Computed values

[BEEF-vdW, on RPBE's structures] TiNi2Cu(001) slab (Pmmn): OH adsorption energy (BEEF-vdW) = -0.76 eV, BEEF-vdW chlorine adsorption energy E_ads = -1.44 eV, chlorine adsorption energy minus OH adsorption energy calculated with the BEEF-vdW functional = -0.68 eV